Computed values

When SrPb2As2 (R-3m) is calculated with HSE06 with spin-orbit coupling, the band gap by HSE06 with spin-orbit coupling is 0.19 eV and the inversion energy by HSE06 (negative if inverted) is -0.29 eV.
When Y3GaC (Pm-3m) is calculated with HSE06 with spin-orbit coupling, the band gap by HSE06 with spin-orbit coupling is 0.00 eV and the topological band gap by HSE06 is 0.00 eV.